Calculations on In<sub>4</sub>HgPd (space group P4/mmm) (on the lattice of PdZnIn4) with GGA-PBEsol yield an avg. NN distance r<sub>NN</sub> of 2.738 Å and a Hg-site bond length averaged over the 8 nearest neighbours of 2.842 Å.
Calculations on Zn<sub>6</sub>MgTe<sub>7</sub> (space group R3m) (+2.25% biaxial strain in the (11-20) plane, other dimensions held) with r²SCAN yield an avg. NN distance r<sub>NN</sub> of 2.695 Å, a shortest Mg–neighbor distance in the first coordination shell of 2.765 Å and a largest Mg–ligand distance in the first coordination shell of 2.865 Å.
With r2SCAN+D3(BJ), we obtain for 2H-NbS2 (space group P63/mmc) (+2% uniaxial strain along [11-20], other dimensions held) an avg. NN distance r<sub>NN</sub> of 2.472 Å, a shortest S–neighbor distance in the first coordination shell of 2.472 Å and a largest S–ligand distance in the first coordination shell of 2.482 Å.
Calculations on TaZr<sub>2</sub>Te<sub>6</sub> (space group C2/m) (+4.5% shear strain between [100] and [010]) with r2SCAN+D3(BJ) yield an avg. NN distance r<sub>NN</sub> of 2.837 Å, a shortest Zr–neighbor distance in the first coordination shell of 2.865 Å and a largest Zr–ligand distance in the first coordination shell of 2.899 Å.